{"formula": "TaGe", "sg": "P213, no. 198", "xc": "DFT (PBEsol)", "e-ph coupling constant": 0.314, "electron mean free path (EMFP) at room temperature [nm]": 8.490}
{"formula": "GaAl5", "sg": "Cmmm, no. 65", "xc": "r2SCAN meta-GGA", "e-ph coupling constant": 0.467, "electron mean free path (EMFP) at room temperature [nm]": 18.05}
{"formula": "Ta2GaTiC4", "sg": "P2/m, no. 10", "xc": "r2SCAN meta-GGA", "e-ph coupling constant": 0.633, "electron mean free path (EMFP) at room temperature [nm]": 4.903}
{"formula": "AlAg", "sg": "P2/m, no. 10", "xc": "DFT (PBEsol)", "e-ph coupling constant": 0.399, "electron mean free path (EMFP) at room temperature [nm]": 11.94}
{"formula": "FeB-type LaSi", "sg": "Pnma", "xc": "DFT (PBEsol)", "e-ph coupling constant": 0.483, "electron mean free path (EMFP) at room temperature [nm]": 3.130}
{"formula": "antiperovskite InSc3N", "xc": "r2SCAN meta-GGA", "e-ph coupling constant": 0.171, "electron mean free path (EMFP) at room temperature [nm]": 9.785}
{"formula": "half-Heusler NiTiSb", "xc": "r2SCAN meta-GGA", "e-ph coupling constant": 0.501, "electron mean free path (EMFP) at room temperature [nm]": 2.371}
{"formula": "AlHfZrC", "sg": "P-3m1, no. 164", "xc": "DFT (PBEsol)", "remark": "doubtful", "e-ph coupling constant": 0.223}
{"formula": "InLi2Ca", "sg": "Fm-3m, no. 225", "xc": "DFT (PBEsol)", "e-ph coupling constant": 0.488, "electron mean free path (EMFP) at room temperature [nm]": 4.919}
{"formula": "Ni2PtMo", "sg": "Pmm2, no. 25", "xc": "r2SCAN meta-GGA", "remark": "doubtful", "e-ph coupling constant": 0.667, "electron mean free path (EMFP) at room temperature [nm]": 2.838}
{"formula": "PdPtTa2", "sg": "Cmmm, no. 65", "xc": "r2SCAN meta-GGA", "e-ph coupling constant": 0.424, "electron mean free path (EMFP) at room temperature [nm]": 6.706}
{"formula": "GaMg7", "sg": "Fm-3m, no. 225", "xc": "r2SCAN meta-GGA", "e-ph coupling constant": 0.411, "electron mean free path (EMFP) at room temperature [nm]": 13.39}
{"formula": "MoWTaAg", "sg": "Cmm2, no. 35", "xc": "r2SCAN meta-GGA", "e-ph coupling constant": 0.775, "electron mean free path (EMFP) at room temperature [nm]": 5.155}
{"formula": "ZrSn2", "sg": "Fddd", "xc": "r2SCAN meta-GGA", "e-ph coupling constant": 0.289, "electron mean free path (EMFP) at room temperature [nm]": 12.52}
{"formula": "TiVGeSi3", "sg": "C2", "xc": "r2SCAN meta-GGA", "e-ph coupling constant": 0.224, "electron mean free path (EMFP) at room temperature [nm]": 14.61}
{"formula": "Ti2Hf2CN3", "sg": "Imm2", "case": "on the lattice of Ti2Nb2CN3", "xc": "DFT (PBEsol)", "e-ph coupling constant": 0.487, "electron mean free path (EMFP) at room temperature [nm]": 6.532}